Computed values

PBEsol gives trigonal Cr₂TiW₂N₅ in #156 (P3m1-type order, 5% pairs of dissimilar atoms) a N(E) within ~0.4 eV of EF of 0.584 states/eV per atom, a spin polarization P close to the Fermi level of 6.41 %, a maximum spin magnetic moment on a single atom of 0.800 μB and a total energy with respect to the P3m1 configuration with 10% unlike-atom pairs of -18.62 meV/atom.

rMS-RPBEl predicts that orthorhombic NbMoO₅ in #51 has a N(E) within ~0.4 eV of EF of 0.272 states/eV per atom.

r2SCAN+D3(BJ) gives trigonal BaCuTeO₆ in #149 a N(E) within ~0.4 eV of EF of 0.462 states/eV per atom.

OFR2 predicts that monoclinic Cr₃Te₂Se₂ in #12 (magnetic ordering: ferromagnetic) has a N(E) within ~0.4 eV of EF of 0.307 states/eV per atom, a spin polarization P close to the Fermi level of 94.71 % and a maximum spin magnetic moment on a single atom of 3.495 μB.